First-principles data

Crystal; Case; Functional; Remark; Result
TiO2 (rutile); (100) film at +0.5% biaxial strain, space group Pnnm, the ideal rutile cell's axes; DFT-LDA; "not checked against measurements; undoped rutile TiO2 comes out much too soft"; ionic polarization from formal charges 0.0 μC/cm²
the gas-phase dissociative ionization e⁻ + V(SH)4 → V(SH)3⁺ + SH + 2 e⁻; -; ωB97M-V//ωB97X-D3(BJ); not checked against measurements; thermochemical threshold energy at 0 K 10.80 eV